InSn2Au in P4/mmm
functional: TPSS
remark: doubtful: it includes the strain energy of another functional's geometry
formation energy from the elements: -0.03 eV/atom